Simulation summary

At the LDA level, wurtzite-structure GaN containing 8.33 at.% magnesium and 4.17 at.% niobium relative to total cations (stress-free, one quasi-random Ga42Mg4Nb2N48 cell, single domain) (remark: not checked against measurements) shows an e33 of 0.98 C m⁻², an e31 of -0.46 C m⁻², an e15 of -0.31 C m⁻² and an effective thin-film piezoelectric coefficient e31,f of -0.75 C m⁻².

According to PBEsol with a finer k-mesh on r2SCAN+rVV10 geometries, a zero-bias MIM junction of FE Hf0.5Zr0.5O2(001) (Pca2_1) with W(110) on both sides (8 cation planes thick, ordered alloy, bcc W strained to fit the film, abrupt single-domain model, polarization counted from cubic fluorite, with 1/2 F added for each outermost cation at its top interface, polarized toward the top interface) (remark: not checked against measurements; includes any change in the interface's reconstruction) has an energy change from the stoichiometric interface (relative to F2 at 0 K, uncorrected) of -3.90 eV per F added.

At the r2SCAN+rVV10 level, the reaction tBuCOOH → O2CtBu* + H* (by O-H scission, opening one of the surface's Si-O bonds; tBuCOOH = pivalic acid) on methylated amorphous SiO2 (a model of SiOCH), with 2.8 Si-CH3 and 1.4 OH per nm² (1.45 nm² cell) (remark: one patch of a glass that a learned potential made; the slab may have a lower form) shows an interatomic distance across the newly formed H–O bond in the relaxed product of 0.98 Å and an interatomic distance across the newly formed O–Si bond in the relaxed product of 1.67 Å.

At the rev-vdW-DF2//r2SCAN+rVV10 level, the ligand transfer F* + Al(CH3)3 → CH3* + AlF(CH3)2, which hands CH3 to a top Al atom (originally bonded to 5 F) on glassy AlF3 (1.39 nm² cell) (remark: r2SCAN+rVV10 missed its lab check on barriers; a higher saddle may lie on the way; one site of one small amorphous model) shows an activation energy from the adsorbed state of 0.10 eV, a transition-state energy relative to the separated reactants of -0.53 eV, a backward barrier from the adsorbed product state of 0.83 eV and an overall barrier including desorption (largest rise from any state to a later one) of 1.08 eV.

At the r²SCAN level, an O vacancy occupied by two H in amorphous InGaZnO4 (mean over sites, Fermi level at the conduction band minimum, against ½O2 and ½H2) (remark: a learned potential made the glass; not checked against measurements) shows a charged-state formation energy (q = +2) of 2.44 eV.

According to r²SCAN, heavily B-doped Si3Ge (P-4m2) with 2.08% substitution on the Ge sublattice (2.5×10²⁰ cm⁻³) (ordered alloy, periodic array of neutral dopants, at the undoped r2SCAN lattice, no spin-orbit coupling) (remark: the same calculation in HSE06 missed its lab check) has a calculated doped-minus-undoped band gap difference using the host-like band edges of 0.000 eV.

At the ωB97M-V//r2SCAN+rVV10 level, the etch reaction HfF4(s) + 4 HNMe2(g) → Hf(NMe2)4(g) + 4 HF(g) of bulk HfF4 [C2/c] (remark: only r2SCAN+rVV10 has a lab check's verdict) shows an overall reaction energy per atom removed of 7.49 eV.

According to PBE0-D3(BJ)/SMD//B3LYP-D4, the aqueous cleavage of the Ga-O bond of [Ga(OH)3-OSi(OH)3]⁻ (a cluster model of a silicate of Ga) by HF with H3O⁺ (3 further explicit waters, etchant at 1 mol/L, its parts already together, a path on which the metal first binds the new group) (remark: this method missed its lab check; includes the metal's uptake of water; the metal may hold too few waters; forms with a further bridge, which can be much lower, were left out) has a relative Gibbs energy of the pre-reactive complex (25 °C, separated reactants as zero) of -48.5 kJ/mol, a Gibbs free energy change at 25 °C from the separated reactants to transition state 1 (Ga-F bond-forming step) of -18.2 kJ/mol, a ΔG(INT1) at 25 °C relative to separated reactants (scissile bond intact, incoming non-water ligand coordinated to the metal) of -53.3 kJ/mol, a Gibbs energy ΔG of transition state 2 (transfer of hydrogen) relative to the infinitely separated reactants at 25 °C of -44.5 kJ/mol, a G_rel of intermediate 2 after coordination of a new non-water ligand to the metal and before bond cleavage (25 °C, reference: separated reactants) of -43.3 kJ/mol and a Gibbs free energy of TS3 (Ga-O bond cleavage) relative to the separated reactants at 25 °C of -28.8 kJ/mol.

At the RPBE-D3//r2SCAN+rVV10 level, Si(OEt)4 adsorbed on bare rutile SnO2(110) (coverage 0.78 per nm², reacted: split into SiC6H15O3 (on O and Sn) and C2H5O (on Sn), 1 Si-O bond opened) (remark: not checked against measurements; depends on the slab's thickness; other products may be lower) shows an E_ads for reactive adsorption from the gas phase (negative if exothermic) of -2.76 eV.

According to ωB97X-D3(BJ), the gas-phase reaction Hf(MeCp)2(CH3)2 + Si(NH2)4 → Hf(MeCp)2(CH3)(NH2) + Si(CH3)(NH2)3 (second reactant: a molecular model of an amino group; surface modeled: silicon nitride) has a length of the newly formed Hf–N bond in the first product of 2.06 Å, a Hf–N Mayer bond order in the first product (new bond) of 1.17, a Hirshfeld atomic charge of hafnium in product 1 of 0.53 e, a r_Si–C (new bond in product 2) of 1.87 Å, a Si–C Mayer bond order in the second product (new bond) of 1.12 and a Hirshfeld atomic charge of Si in the second reaction product of 0.45 e.

At the RPBE//r2SCAN+rVV10 level, the etch step CF4(g) → CF3 (on 1 Ga and 1 N) + F (on 1 Ga) (CF4 breaking its C-F bond) on bare GaN(10-10) slab (0.99 nm² cell) (remark: not checked against measurements) shows an activation energy from the adsorbed state of 1.79 eV, a transition-state energy relative to the separated reactants of 1.97 eV, a back-reaction barrier of 3.75 eV and an overall activation barrier ΔE‡ (largest uphill difference between any state and a subsequent one) of 1.97 eV.

According to LAK on r2SCAN geometries, an O atom (bonded to 2 In and 2 Zn; 3.35 Å from the defect) at an O vacancy holding one H (charge +1; as H on metal; the missing O was bonded to 1 In and 3 Zn; nearest metals Zn at 1.9 Å, In at 2.1 Å, Zn at 2.3 Å, Zn at 2.8 Å and Zn at 3.2 Å) in amorphous In-Zn-O with In:Zn = 1:3 (remark: such values missed their lab check; a learned potential made the glass) has a nuclear quadrupole coupling constant C_Q of ¹⁷O of 2.99 MHz.